When scandium digermanide (ScGe2) (space group Cmcm, orthorhombic) is calculated with r²SCAN, the r2SCAN resistivity of a square wire of width 8 nm at 300 K is 24.4 uOhm cm.
When Sc4OsCl4 (space group C2/c) is calculated with r²SCAN, the shear modulus of elasticity is 30 GPa and the Young's modulus is 77 GPa.
We ran r²SCAN on BiSc4Te3 (space group I4/mmm, tetragonal) and found that its width of the hyperbolic energy window is 0.00 eV, its C* is 7, its color coordinate L* is 60, its CIELAB red–green component is -1, its CIELAB b* is -7 and its minimum plasma frequency over polarization directions is 3.40 eV.
When AsCdIn3Te4 (space group P1, triclinic) is calculated with HSE06 with spin-orbit coupling where it matters, over all directions, the average electron effective mass is 0.11 mₑ.
We ran HSE06 on Hf3O8Ti (space group I-42m, tetragonal) and found that its computed Eg (direct) is 5.33 eV and its computed band gap including spin-orbit coupling is 5.15 eV.
We ran r2SCAN+U on Mn2O(BO3) (space group P21/c) and found that its computed band gap is 1.3 eV.
We ran Boltzmann equation in r2SCAN on BeHg2Te3 (space group Cc, monoclinic) (temperature: 300) and found that its average lattice thermal conductivity at 300 K from the Boltzmann transport equation with r2SCAN is 0.78 W/m·K, its minimum over directions of the r2SCAN lattice thermal conductivity (LTC) at 300 K is 0.70 W/m·K, its ratio of κL in the most conductive direction to that in the least conductive at 300 K (Boltzmann transport, r²SCAN) is 1.26, its mean phonon Γ/ω at 300 K (r2SCAN BTE) is 4.80 % and its off-diagonal fraction κOD/κL at 300 K (BTE, r2SCAN) is 11.96 %.
We ran r²SCAN on Ir2LaZn4 (space group P42/mnm, tetragonal) and found that its magnetization M is 0.0 μB per atom.
We ran r²SCAN on ferroelectric lithium tantalate (space group R3c, rhombohedral) and found that its r2SCAN high-frequency relative permittivity is 4.62. Measurements on it find an electronic permittivity of 4.75 (single crystal, at 500 nm, along c, square of index near 500 nm, not long-wavelength limit).
When BCo6Si2 (space group P-62m, hexagonal) is calculated with r²SCAN, the formation enthalpy is -0.2 eV atom⁻¹.
When manganese orthotellurate (Mn3TeO6) (space group R-3, rhombohedral) is calculated with derived from displacements and Berry phases for the dielectric response (r2SCAN+U), the ω_min of the polar optical modes is 118 cm^-1.
We ran phonons alone in r2SCAN, at 300 K on C4Nb8Tl (space group C2/m, monoclinic) and found that its electronic mean free path ℓ at T = 300 K calculated with r²SCAN is 3.4 nm.
When Ag2NiO2Se2Sr2 (space group I4/mmm, tetragonal) is calculated with r²SCAN, the bulk modulus B is 76 GPa.
We ran r²SCAN on wurtzstannite Cu2GeHgS4 and found that its r2SCAN high-frequency relative permittivity is 9.74.
When C2VZr (space group R-3m, rhombohedral) is calculated with anisotropic Eliashberg theory in r2SCAN, the anisotropic Eliashberg Tc with the r2SCAN functional (incl. SOC correction, if any) is 13.0 K.
We ran HSE06 on LaP7 (space group P21/c) and found that its computed Eg (direct) is 1.56 eV and its mass per unit volume is 3.64 g/cm3. Experimentally, LaP7 (P21/c) has a density of 3.67 g/cm³ (single crystal, X-ray diffraction).
We ran r2SCAN+rVV10 on CdInSbSe (space group R3m) (remark: without spin-orbit coupling) and found that its computed band gap is 0.1 eV.
We ran the Bethe-Salpeter equation for an X-ray absorption spectrum (on r2SCAN's bands) on CsAuCl4 (space group C2/c) (remark: at one of Cl's 2 sites) and found that its BSE-calculated cross-section σ at the first peak of the chlorine K-edge NEXAFS spectrum is 0.19 Mb.
We ran r2SCAN, from the optical spectrum on Sc4PtGa3 (space group Im-3m) and found that its plasma frequency of the Drude term is 3.23 eV.
When BeCu2SiTe4 (space group I-4, tetragonal) is calculated with HSE06+D3, the magnetization M is 0.0 μB per atom.
We ran r2SCAN+rVV10 on CdInPSe (space group R3m, rhombohedral) and found that its shear modulus of elasticity is 24 GPa and its Young's modulus is 63 GPa.
When Cu2S2Se2SiZn (space group Pc, monoclinic) (temperature: 600, bands: hse06, carriers: holes, doping: 19) is calculated with perturbation theory (r2SCAN), the electronic contribution to the dielectric constant as entered in AMSET is 7.3.
When NTiZr (space group I41md, tetragonal) is calculated with r2SCAN, Reuss's bound at 300 K, the bulk modulus in the Reuss approximation at T = 300 K from the r2SCAN meta-GGA is 167.3 GPa.
When Ca3O12PbTi4 (space group Pm, monoclinic) is calculated with HSE06, the volume per atom is 11 Å3/atom.
We ran r²SCAN on HfNiPZr (space group P21/m, monoclinic) and found that its formation enthalpy is -1.1 eV atom⁻¹.
We ran r²SCAN on the Ca2InPd2 (11-1) surface (space group C2/c, monoclinic) and found that its work function φ is 3.3 eV.
When F2Sr2Zn (space group I4/mmm, tetragonal) is calculated with r²SCAN, the bulk modulus B is 37 GPa.
When Li3Sc5Se8 (space group R-3m, rhombohedral) is calculated with isotropic Eliashberg theory in r2SCAN, the r2SCAN superconducting transition temperature from isotropic Eliashberg theory including any spin-orbit correction is 0.0 K.
We ran AMSET without the carriers' screening of phonons (r2SCAN's bands fitted to HSE06's, with spin-orbit coupling) on Ag2CdGeSe4 (space group I-4, tetragonal) (temperature: 600, bands: hse06, carriers: electrons, doping: 19) and found that its μn at 600 K from AMSET is 222 cm²/(V s), its AMSET electron mobility along the second-best axis at 600 K is 216 cm²/(V s), its ratio of POP to total scattering rate for electrons in the pristine crystal at T = 600 K is 93 %, its intrinsic electron–polar-phonon scattering rate at 600 K is 53.7 per ps, its electron mobility at n = 10¹⁹ cm⁻³ and 600 K (AMSET) is 158 cm²/(V s) and its electron conductivity σn at 600 K (10¹⁹ electrons/cm³, AMSET) is 254 S/cm.
When Gd3AlO6 (space group Cmc21) is calculated with r2SCAN+rVV10, the shear modulus of elasticity is 66 GPa and the Young's modulus is 173 GPa.
When As2BaCa2O8 (space group R-3, rhombohedral) is calculated with r²SCAN, the a-axis lattice thermal conductivity at 300 K (r2SCAN, phonon BTE) is 1.85 W/m·K, the lattice thermal cond. κ_latt ∥ b (T = 300 K, r2SCAN, Boltzmann eq.) is 1.85 W/m·K, the lattice thermal conductivity along the c axis at 300 K (BTE, r2SCAN) is 2.22 W/m·K, the Λ at κ_cum/κL = 0.5 (r2SCAN phonon BTE, 300 K) is 6.7 nm, the isotopically pure average lattice thermal conductivity at 300 K (r2SCAN, BTE) is 1.98 W/m·K and the four-phonon contribution to the total scattering rate of heat-carrying phonons at 300 K (BTE, r2SCAN) is 14.2 %.
When GaPt3Y4 (space group Pm, monoclinic) (spin-orbit: if heavy) is calculated with Eliashberg theory (on r2SCAN's linear response, with PBEsol's spin-orbit correction), the superconducting critical temperature Tc from the isotropic Eliashberg equations is 0.4 K, the anisotropic Eliashberg Tc with the r2SCAN functional (incl. SOC correction, if any) is 0.5 K, the electron-phonon coupling constant λ is 0.44, the r2SCAN logarithmically averaged phonon energy ħω_log, with the spin-orbit coupling correction if any is 11.0 meV, the Sommerfeld constant from r2SCAN with any spin-orbit coupling correction included is 18.06 mJ/(mol K²) and the London magnetic penetration depth of the defect-free crystal (r2SCAN plus any SOC correction) is 100 nm.